Simulation summary

When Hf4ZrRh in P4/mmm is calculated with PBEsol, the density of states within about 0.2 eV of the Fermi level is 1.025 states/eV per atom, the shear modulus (Hill average) is 51.00 GPa, the Young's modulus (Hill average) is 134.5 GPa, the elastic constant C11 is 203.8 GPa, the elastic constant C12 is 81.99 GPa and the elastic constant C13 is 101.9 GPa. We ran rVV10 on Hg5Cu in P4/mmm and found that its density of states within about 0.2 eV of the Fermi level is 0.335 states/eV per atom. We ran r2SCAN+D3(BJ) on trigonal SnZrS2Te2 in #156 (uniaxial [11-20] strain of -0.75%) and found that its density of states within about 0.2 eV of the Fermi level is 0.166 states/eV per atom, its energy relative to the unstrained cell is 0.358 meV/atom and its uniaxial stress, positive in tension is -0.475 GPa. We ran MS-PBEl on tetragonal La2YMgO in #123 and found that its density of states within about 0.2 eV of the Fermi level is 0.859 states/eV per atom.